Computed values

a-HfO2 with an OH site density of 6.7 sites/nm², reaction HfCl4 → HfCl3* + Cl* at a full inhibitor layer of benzoic acid (bound by PhCOOH + OH* → C7H5O2* + H2O; 5.0 per nm²), less one molecule per cell,, cell footprint 1.19 nm², gas pressure set to 10 Pa
functional: transition-state theory on r²SCAN+rVV10
remark: not checked against measurements; from a constrained structure, not a true saddle; one patch of a glass that a learned potential made; the top may be a constrained point on the way into the layer; with estimated vibrations
log10 of the pre-exponential factor for the reaction from the adsorbed state in s⁻¹ at 250 °C: 12.5
common logarithm of the forward reaction rate coefficient (per second, from the adsorbed state) at 250 °C: 6.1

clean (111) facet of Cu, reaction [C2H3O2]* + CoCp(CO)2 → [C2H3O2]Co(C5H5)(CO)* + CO (CoCp(CO)2 = dicarbonyl(cyclopentadienyl)cobalt) at a full inhibitor layer of acetic acid (bound by AcOH → C2H3O2* + ½ H2; 6.7 per nm²), less one molecule per cell,, cell footprint 1.48 nm²
functional: r²SCAN+rVV10
remark: its electronic state is in doubt
TS bond length of the reacting Co–O pair: 2.00 angstrom
TS bond length of the reacting Co–C pair: 2.87 angstrom

clean (0001) facet of Ru, tricarbonyl(trimethylenemethane)ruthenium adsorbed on a full inhibitor layer of FC6H4NH2 (bound by FC6H4NH2 → C6H5NF* + ½ H2; 2.5 per nm²), cell footprint 1.57 nm²
functional: transition-state theory on r²SCAN+rVV10
remark: not checked against measurements; with estimated vibrations
activation energy for molecular desorption from the Arrhenius equation at 250 °C: 0.60 eV
log10 A (s⁻¹), molecular desorption, 250 °C: 17.6
log10 of the first-order rate constant for molecular desorption in s⁻¹ at 150 °C: 10.4
log10 of the first-order rate constant for molecular desorption in s⁻¹ at 250 °C: 11.8
log10 of the first-order rate constant for molecular desorption in s⁻¹ at 350 °C: 12.7

SiOCH model surface of methylated a-SiO2 (2.8 Si-CH3/nm², 1.4 OH/nm²), TiI4 adsorbed on a full inhibitor layer of (dimethylamino)trimethylsilane (bound by SiMe3(NMe2) + H* → SiC3H9* + C2H7N; 0.7 per nm²), cell footprint 1.45 nm²
functional: r²SCAN+rVV10
remark: one patch of a glass that a learned potential made; the slab may have a lower form
nearest-neighbor distance from the molecule's I to surface Si: 3.98 angstrom
height of the precursor Ti atom above the topmost heavy atom of the undisturbed layer: -0.3 angstrom
Bader charge of the adsorbate: 0.06 e

TiN (100), bare, reaction Co(CO)3(NO) → Co(CO)2(NO)* + CO*, cell footprint 1.16 nm²
functional: RPBE//r²SCAN+rVV10
remark: not checked against measurements; a structure isn't fully relaxed
annealed-surface reaction energy, separated reactants to adsorbed products: -0.43 eV

clean (110) facet of W, HfCl4 adsorbed on a full inhibitor layer of phenol (bound by phenol → C6H5O* + ½ H2; 2.7 per nm²), cell footprint 1.48 nm²
functional: rev-vdW-DF2//r²SCAN+rVV10
remark: not checked against measurements
E_ads of the molecule (negative = bound): -0.65 eV

a-Si3N4 with 4.3 NH2/nm² and 4.3 NH/nm², reaction N-H* + Mn(iPr-amd)2 → N-Mn(iPr-amd)* + HiPr-amd (Mn(iPr-amd)2 = bis(N,N'-diisopropylacetamidinato)manganese), cell footprint 2.33 nm²
functional: rev-vdW-DF2//r²SCAN+rVV10
remark: r2SCAN+rVV10 missed its lab check on barriers; a higher saddle may lie on the way; its edge-sharing tetrahedra may be unusually reactive; one patch of a glass that a learned potential made; the slab has a lower form
apparent activation energy relative to the separated reactants: -0.86 eV

Si(100)-(2×1), with one H on each dimer atom, carrying the product of Ru(chd)(CO)3 → Ru(chd)(CO)2* + CO, reaction RuH(chd)(CO)2* + H2 → RuH(chd)(CO)(H2)* + CO, cell footprint 1.18 nm²
functional: r²SCAN+rVV10
remark: not checked against measurements; other bonds change too
ΔEr for forming the adsorbed products from the non-interacting reactants: 1.33 eV
ΔE_rxn (separated reactants → separated products): 1.47 eV
energy of desorption of the volatile product: 0.14 eV

clean (110) facet of Mo, reaction [C6H13S]* + MoO2Cl2 → Cl* + [C6H13S]MoO2Cl* at a full inhibitor layer of hexanethiol (bound by HexSH → C6H13S* + ½ H2; 5.9 per nm²), cell footprint 1.54 nm², gas pressure set to 10 Pa
functional: transition-state theory on rev-vdW-DF2//r²SCAN+rVV10
remark: not checked against measurements; from a constrained structure, not a true saddle; other bonds change too; the top may be a constrained point on the way into the layer; with estimated vibrations
common logarithm of the net per-site reaction rate in s⁻¹ at 250 °C, competition from other reactions ignored: -21.5
common logarithm of the net per-site reaction rate in s⁻¹ at 400 °C, competition from other reactions ignored: -16.8
common logarithm of the net per-site reaction rate in s⁻¹ at 550 °C, competition from other reactions ignored: -13.8

NiAl (110), bare, reaction MoO2Cl2 → MoO2Cl* + Cl* at a full inhibitor layer of aniline (bound by aniline → C6H6N* + ½ H2; 4.3 per nm²), cell footprint 0.92 nm², gas pressure set to 10 Pa
functional: transition-state theory on optB88-vdW//r²SCAN+rVV10
remark: not checked against measurements; from a constrained structure, not a true saddle; the inhibitors move aside, over an unknown barrier; the top may be a constrained point on the way into the layer; with estimated vibrations
common logarithm of the forward reaction rate coefficient (per second, from the adsorbed state) at 400 °C: -0.4